Within MACE-MPA-0 (machine-learned potential), monoclinic In3GaAl4As8 (Pm, monoclinic) is found to have a formation enthalpy of -0.35 eV atom⁻¹.